Computed values

Crystal  Space group  Method  Total magnetic moment per atom [μ_B/atom]
LaCe2Cu4Si4  Immm  DFT-r2SCAN  0.00